DFT results

IGZO [P2/m], F-Li pair (F_O–Li_Zn), ordered-cation model, ground-state structure for each q | HSE (remark: not checked against measurements) | V_rel (q = +2, EF = VBM) 6.6 Å3 | charge-state +2 relaxation volume, Fermi level pinned to the conduction band edge 14.0 Å3
gas-phase dissociative electron attachment e⁻ + InCl3(PMe3) → InCl2(PMe3) + Cl⁻ | B2GP-PLYP-D3(BJ)//ωB97X-D3(BJ) (remark: not checked against measurements) | thermochemical threshold at 0 K 0.52 eV
H adatom overlayer on Mo(321), supercell area of 1.11 nm² | RPBE//rev-vdW-DF2 | average formation energy per adsorbed species at 16.2 per square nanometre, relative to H₂ in the gas phase -0.52 eV | average formation energy per adsorbed species at 21.6 per square nanometre, relative to H₂ in the gas phase -0.39 eV | average formation energy per adsorbed species at 23.4 per square nanometre, relative to H₂ in the gas phase -0.33 eV
non-crystalline Al₂O₃, one H2 molecule, lowest-energy site in one cell, centered 2.46 Å from the nearest atom of the pristine glass, shortest contact H–O 2.15 Å | r2SCAN on r2SCAN+rVV10 geometries (remark: not checked against measurements; a learned potential made the glass) | energy of solution from the gas phase (negative if energetically favourable) 0.06 eV
gas-phase reaction Zr(iBu)Cl3 → ZrCl3 + iBu | a collision-limit estimate on ωB97M-V//PBE0-D3(BJ) (remark: not checked against measurements) | upper-bound log10 k(p→∞) at 200 °C, with k in s⁻¹ -11.5 | upper-bound log10 k(p→∞) at 300 °C, with k in s⁻¹ -6.0 | upper-bound log10 k(p→∞) at 400 °C, with k in s⁻¹ -2.2
conversion of adsorbed CH₃N(CH₃)CH₂CN(CH₃)CH₃ and adsorbed oxygen into adsorbed CH₃N(CH₂)CH₂CN(CH₃)CH₃ and adsorbed OH on Ni(111) | rev-vdW-DF2 (remark: not checked against measurements) | ΔEr (each adsorbed species calculated separately) 0.10 eV
α-quartz SiO2 [P3221], vacancy of Si next to interstitial Li, charge -2, spin 1/2, about C1 symmetry, nucleus: Li with 4 O at 1.79 to 1.89 Å, part of the defect, 1.89 Å from the atom with the most spin | HSE (remark: HSE06, which gave the structure, may spread the hole too far) | site-projected net spin of p character (PAW sphere) -0.001 electrons
gaseous Ru(chd)(CO), name: carbonyl(1,3-cyclohexadiene)ruthenium | ωB97X-D3(BJ) | Hirshfeld charge of the ruthenium atom 0.31 e | Hirshfeld charge on the 1,3-cyclohexadiene ligand -0.16 e | Hirshfeld fragment charge of CO -0.15 e
RhSi [Pnma], (102) surface, outer planes as cut: Si/Rh/Si/RhSi at depths of 0.0/0.3/0.4/0.8 Å, axes: 5.6 × 3.1 × 6.4 Å | r2SCAN+rVV10//rev-vdW-DF2 (remark: not checked against measurements) | workfunction 4.8 eV
monoclinic hafnium oxide [P2₁/c], H-O pair (Hᵢ–Oᵢ), defect charge -1, C1 point symmetry | PBEsol at r2SCAN's lattice | hydrogen–oxygen bond distance in the defect center 0.982 Å | H...O separation between the hydrogen of the defect and the closest acceptor it points towards 1.921 Å
amorphous indium-gallium oxide (1:5 In:Ga), O atom (bonded to 2 In and 2 Ga at 1.89 to 2.26 Å), non-defective cell, melt-quench realization 2 | HSE06 on r2SCAN geometries (remark: such values missed their lab check; a learned potential made the glass) | nuclear quadrupole coupling constant C_Q of ¹⁷O -2.28 MHz
ruthenium aluminide [Pm3̄m], [011]-oriented step edge on the aluminum-terminated (100) face, vicinal (5 1̄ 1), 10.5 Å terraces, step height one layer, no reconstruction, stoichiometric, lowest-energy PBEsol edge termination at mid-range μ, minimum edge CN = 6 on Al, for Al with CN = 10 within 3.09 Å | GGA-PBEsol | outward relaxation perpendicular to the vicinal surface relative to the bulk-terminated position 0.00 Å | average change from bulk in the lengths of bonds to neighboring atoms -0.5 %
interstitial H near the interface of amorphous Al2O3 on amorphous InGaZn4O7, 3.9 Å into the amorphous InGaZn4O7 from interface 2, bonded to 1 O at charge +1, bonded to 1 In + 1 Zn at charge -1 | HISS (remark: one site in one model; shallow levels aren't counted; includes a wider rearrangement of the stack; its depth differs with its charge) | charge state stable throughout the band gap of amorphous InGaZn₄O₇ 1 e
amorphous indium-gallium oxide (3:1 In:Ga), In atom (neighbours O at 2.15, 2.16, 2.18, 2.22, 2.22 and 2.27 Å; nearest metal In at 3.25 Å; 2.56 Å from the defect) at interstitial H (charge +1; as a hydroxyl; nearest metals In at 2.5 Å, In at 2.6 Å, In at 2.8 Å, In at 2.9 Å and In at 2.9 Å) | r2SCAN ΔSCF (remark: not checked against measurements; a learned potential made the glass; without the cell's charged background, about 0.2 eV higher per unit of positive charge) | indium 3d core-level binding energy minus its mean value in the film without defects 0.25 eV
the gas-phase oxidative addition Pt(PF3)3 + Si2H6 → Pt(SiH3)2(PF3)3 | ωB97X-D3(BJ) (remark: the path may end in a higher isomer of the product) | Hirshfeld atomic charge q(Pt) in the product 0.05 e
amorphous indium gallium zinc oxide with an atomic ratio of In:Ga:Zn = 3:1:2, O atom (bonded to 2 In and 1 Ga at 1.84 to 2.10 Å), non-defective cell, melt-quench realization 4 | r2SCAN with semicore states (remark: such values missed their lab check; a learned potential made the glass) | nuclear quadrupole coupling constant C_Q of ¹⁷O 4.87 MHz
SF₆ on 2×1-reconstructed Si₀.₅Ge₀.₅(100) with both atoms of each dimer capped by one Cl, coverage 0.82 × 10¹⁴ cm⁻², molecular state | rev-vdW-DF2//r2SCAN+rVV10 (remark: not checked against measurements; one random arrangement of the alloy) | adsorbate binding energy Eb (more negative = stronger binding) -0.14 eV
gaseous CI3 | PBE0-D3(BJ) | permanent electric dipole moment 0.16 D | energy of the highest occupied molecular orbital -6.06 eV | calculated E_gap (HOMO-LUMO) 3.30 eV | ZPE 12.0 kJ/mol | S° at T = 298 K 357 J/(mol K) | harmonic wavenumber of the strongest infrared band 721 cm⁻¹
Ti(CH3)2Cp2 adsorbed on Al-terminated Al3Ti(110) | detailed balance with unit sticking on optB88-vdW//rev-vdW-DF2 (remark: the same calculation in rev-vdW-DF2 missed its lab check on binding energies; some starts fell apart, so it may be short-lived) | log10 k_des(200 °C) in s⁻¹ 10.1 | log10 k_des(300 °C) in s⁻¹ 11.3 | log10 k_des(400 °C) in s⁻¹ 12.1
zinc blende boron nitride, C-vacancy pair (C_N–V_N), charge +2, atom: B with 1 C at 1.48 Å and 2 N at 1.49 Å, 1.5 Å from the defect | r2SCAN ΔSCF (remark: such values missed their lab check, which had only other elements) | B 1s core-level shift (CLS) referenced to the ideal bulk crystal 0.18 eV | initial-state contribution to the B 1s core-level shift relative to the perfect crystal 0.52 eV | ΔEB(B 1s) due to final-state effects (vs. the pristine host) -0.34 eV
SnO₂:Sb (P42/mnm, 4.17% of the Sn sublattice, [Sb] = 1.1×10²¹ cm⁻³), periodic neutral impurities, r2SCAN lattice of the undoped host, spin-orbit coupling neglected | r²SCAN (remark: not checked against measurements) | free-electron-to-donor ratio n/ND 1
Sn-doped Si₃Ge (P-4m2, 6.25% of Ge sites substituted, 7.5×10²⁰ cm⁻³), long-range-ordered alloy, regularly spaced neutral dopants, constrained to the pristine r2SCAN cell, no SO coupling | HSE06 on r2SCAN geometries (remark: not checked against measurements) | M_rms·V_cell for dopant scattering of electrons (q = 0.57 Å⁻¹, states 0.21 eV from Ec) 5 eV Å³
the reaction CHCHCH* → CHCHC* + H* on Rh(211) | rev-vdW-DF2 (remark: not checked against measurements) | ΔEr (each adsorbed species calculated separately) -0.53 eV
reaction HCl + In(OH)₂(PH₂)(H₂O) → PH₃ + InCl(OH)₂(H₂O) in aqueous solution, non-ionized species at 1 mol·L⁻¹ in pure water, solvent not modeled explicitly | LC-ωPBE-D3(BJ)/SMD//B3LYP-D4 (remark: checked against only a few measurements) | G(products) − G(reactants) at 25 °C -66.9 kJ/mol